Calculated properties

We ran GGA-PBEsol on O6 Os1 Tc1 (P4/mmm) and found that its density of states N(E) averaged over approximately E$_F$ ± 0.2 eV is 0.296 states/eV per atom. When Au3 Mg2 Zn1 (R$\bar{3}$m) is calculated with r²SCAN, the density of states N(E) averaged over approximately E$_F$ ± 0.2 eV is 0.335 states/eV per atom. When HfTlAlAs2 (P-4m2) is calculated with rSCAN, the density of states N(E) averaged over approximately E$_F$ ± 0.2 eV is 0.657 states/eV per atom. We ran GGA-PBE on antiperovskite Fe$_2$Ni$_2$N (P4/mmm) (+1.2% biaxial strain in the (001) plane) and found that its density of states N(E) averaged over approximately E$_F$ ± 0.2 eV is 0.893 states/eV per atom, its spin polarization near the Fermi level is -65.40 %, its largest local spin magnetic moment μ$_{spin}$ is 2.754 μB, its energy relative to the unstrained structure is 3.787 meV/atom and its average in-plane stress (σ$_{xx}$ + σ$_{yy}$)/2 (tensile > 0) is 4.541 GPa. When Mo2 Pd1 Pt3 (Pmm2) is calculated with GGA-PBEsol, the density of states N(E) averaged over approximately E$_F$ ± 0.2 eV is 0.611 states/eV per atom. We ran GGA-PBEsol on Al2 Au1 In1 P4 (Pmm2) and found that its density of states N(E) averaged over approximately E$_F$ ± 0.2 eV is 0.358 states/eV per atom. When a sheet of PbHfNP (-3% biaxial strain in its plane) is calculated with GGA-PBEsol, the density of states N(E) averaged over approximately E$_F$ ± 0.2 eV is 0.489 states/eV per atom. We ran LDA on Hf1 Mo1 P2 (P$\bar{3}$m1) (+3.6% uniaxial strain along [11-20], other dimensions held) and found that its density of states N(E) averaged over approximately E$_F$ ± 0.2 eV is 0.450 states/eV per atom. We ran optB88-vdW on Co1 Pt1 Si2 (Pmc2$_1$) (+2.25% biaxial strain in the (001) plane) and found that its density of states N(E) averaged over approximately E$_F$ ± 0.2 eV is 0.185 states/eV per atom. When Hf1 Se2 (Fm$\bar{3}$m) is calculated with LDA, the density of states N(E) averaged over approximately E$_F$ ± 0.2 eV is 0.307 states/eV per atom and the average electron speed at the Fermi level is 5.674 10⁵ m/s. We ran GGA-PBEsol on Co3 Pt1 Rh1 (R3m) (+1.6% biaxial strain in the (0001) plane) and found that its density of states N(E) averaged over approximately E$_F$ ± 0.2 eV is 1.300 states/eV per atom, its spin polarization near the Fermi level is -33.38 %, its largest local spin magnetic moment μ$_{spin}$ is 1.806 μB, its energy relative to the unstrained structure is 9.599 meV/atom and its average in-plane stress (σ$_{xx}$ + σ$_{yy}$)/2 (tensile > 0) is 7.818 GPa. We ran GGA-PBE on Ga1 Ge1 V6 (Pm$\bar{3}$) and found that its density of states N(E) averaged over approximately E$_F$ ± 0.2 eV is 1.550 states/eV per atom, its spin polarization near the Fermi level is -14.26 % and its largest local spin magnetic moment μ$_{spin}$ is 0.224 μB. We ran WC+SOC on face-centered cubic Mo and found that its density of states N(E) averaged over approximately E$_F$ ± 0.2 eV is 1.231 states/eV per atom and its average electron speed at the Fermi level is 5.478 10⁵ m/s. When C1 Hf2 Si1 (Pmmn) is calculated with r²SCAN, the density of states N(E) averaged over approximately E$_F$ ± 0.2 eV is 0.216 states/eV per atom. We ran GGA-PBE on NaCrN2 (I-42d) and found that its density of states N(E) averaged over approximately E$_F$ ± 0.2 eV is 0.383 states/eV per atom, its spin polarization near the Fermi level is 53.56 % and its largest local spin magnetic moment μ$_{spin}$ is 1.054 μB. We ran GGA-PBEsol on Ge4 Nb1 Ti1 (F222) and found that its density of states N(E) averaged over approximately E$_F$ ± 0.2 eV is 0.357 states/eV per atom. We ran rev-vdW-DF2 on F5 Ga1 Ta1 (Immm) and found that its density of states N(E) averaged over approximately E$_F$ ± 0.2 eV is 0.668 states/eV per atom. We ran MS2 on Na1 Sb2 (Fd$\bar{3}$m) (on the lattice of NaBi2) (remark: doubtful) and found that its density of states N(E) averaged over approximately E$_F$ ± 0.2 eV is 0.382 states/eV per atom. When Cu2NF (P-4m2) is calculated with GGA-PBEsol, the density of states N(E) averaged over approximately E$_F$ ± 0.2 eV is 0.319 states/eV per atom and the average electron speed at the Fermi level is 3.583 10⁵ m/s. We ran r²SCAN on CoAl (Pm-3m) (on the lattice of IrAl) and found that its density of states N(E) averaged over approximately E$_F$ ± 0.2 eV is 0.589 states/eV per atom, its average electron speed at the Fermi level is 4.393 10⁵ m/s, its spin polarization near the Fermi level is 23.41 %, its arithmetic mean of the Voigt and Reuss shear moduli is 57.73 GPa, its E$_{VRH}$ is 125.8 GPa and its elastic modulus C$_{11}$ is 90.06 GPa. Experiment gives unstrained CoAl (B2, Pm-3m) a Young's modulus of 300 GPa (250 K). We ran GGA-PBE on hcp Li and found that its density of states N(E) averaged over approximately E$_F$ ± 0.2 eV is 0.489 states/eV per atom and its average electron speed at the Fermi level is 7.613 10⁵ m/s. We ran PBE+D3(BJ) on Pd1 Se1 Te1 (P3m1) (-1% biaxial strain in the (11-20) plane) and found that its density of states N(E) averaged over approximately E$_F$ ± 0.2 eV is 0.482 states/eV per atom, its energy relative to the unstrained structure is 1.619 meV/atom and its average in-plane stress (σ$_{xx}$ + σ$_{yy}$)/2 (tensile > 0) is -1.091 GPa. When Ni3 Sb2 Sn2 (C2/m) (+0.75% shear strain between [010] and [100]) is calculated with GGA-PBEsol, the density of states N(E) averaged over approximately E$_F$ ± 0.2 eV is 0.432 states/eV per atom, the energy relative to the unstrained structure is 0.157 meV/atom and the shear stress τ is 0.381 GPa. We ran GGA-PBE on Pb2ZrNbO6 (P4/mmm) (-1.5% uniaxial strain along [110]) and found that its density of states N(E) averaged over approximately E$_F$ ± 0.2 eV is 0.323 states/eV per atom. We ran BLYP on Au1 In2 Ni1 Pd2 (P3m1) and found that its density of states N(E) averaged over approximately E$_F$ ± 0.2 eV is 0.478 states/eV per atom. When Pd1 Pt2 (P$\bar{3}$m1) (on the lattice of PdNi2) is calculated with PW91, the density of states N(E) averaged over approximately E$_F$ ± 0.2 eV is 1.225 states/eV per atom and the average electron speed at the Fermi level is 4.796 10⁵ m/s. When Fe2Pt3Ni3 (P4mm) (+1% uniaxial strain along [001]) is calculated with GGA-PBE, the density of states N(E) averaged over approximately E$_F$ ± 0.2 eV is 0.886 states/eV per atom, the spin polarization near the Fermi level is -58.98 % and the largest local spin magnetic moment μ$_{spin}$ is 3.038 μB. When In2 P2 Pb1 (Cmcm) (-0.8% uniaxial strain along [100]) is calculated with GGA-PBE (remark: doubtful: the k-mesh, or the interpolation on it, may be too coarse), the density of states N(E) averaged over approximately E$_F$ ± 0.2 eV is 0.286 states/eV per atom. We ran GGA-PBE on C1 Hf5 N4 (R$\bar{3}$m) (-0.75% uniaxial strain along [1-100]) and found that its density of states N(E) averaged over approximately E$_F$ ± 0.2 eV is 0.303 states/eV per atom, its energy relative to the unstrained structure is 0.798 meV/atom and its σ (uniaxial, tension positive) is -2.824 GPa. When B2 ZnRh is calculated with r²SCAN, the density of states N(E) averaged over approximately E$_F$ ± 0.2 eV is 0.590 states/eV per atom and the average electron speed at the Fermi level is 5.989 10⁵ m/s. When Mo1 Sn1 Te4 (P2/m) is calculated with MS2, the density of states N(E) averaged over approximately E$_F$ ± 0.2 eV is 0.643 states/eV per atom. We ran r²SCAN on MnCdTe2 (P-3m1) and found that its density of states N(E) averaged over approximately E$_F$ ± 0.2 eV is 0.090 states/eV per atom, its spin polarization near the Fermi level is 80.69 % and its largest local spin magnetic moment μ$_{spin}$ is 4.388 μB.